compound; symmetry; case; theory; remark; result
Fe5Al3; Cmmm, No. 65; -; GGA-PBEsol; doubtful; "extinction coefficient at 589 nm 3.569; extinction coefficient at 193 nm 1.973"
HfTaGe; P4/nmm, No. 129; -; GGA-PBEsol; doubtful: two programs disagree under PBEsol; extinction coefficient at 589 nm 2.945
AgSnTlS3; Cmcm, No. 63; ε_biax = -0.8% in the (001) plane; GGA-PBEsol; doubtful; extinction coefficient at 589 nm 1.689
tungsten digermanide; Pnma, No. 62; -; r²SCAN; doubtful: two programs disagree under PBEsol; extinction coefficient at 589 nm 1.181